Calculated properties

compound; case; theory; remark; result
isolated neutral Lu–Hg diatomic system; lowest electronic state found, classical scattering, repulsive part of the potential, vs. center-of-mass energy; scalar-relativistic ωB97M-V; not checked against measurements; "transport cross section at 100 eV 5.62 Å²; transport cross section at 300 eV 3.67 Å²; transport cross section at 1000 eV 2.19 Å²; transport cross section at 3000 eV 1.29 Å²"
isolated neutral Lu–Pb diatomic system; lowest electronic state found, classical scattering, repulsive part of the potential, vs. center-of-mass energy; scalar-relativistic MP2; not checked against measurements; "transport cross section at 100 eV 5.88 Å²; transport cross section at 300 eV 3.81 Å²"
isolated neutral Hf–Hg diatomic system; lowest electronic state found, classical scattering, repulsive part of the potential, vs. center-of-mass energy; scalar-relativistic LDA; not checked against measurements; "transport cross section at 100 eV 5.59 Å²; transport cross section at 300 eV 3.69 Å²; transport cross section at 1000 eV 2.20 Å²; transport cross section at 3000 eV 1.30 Å²"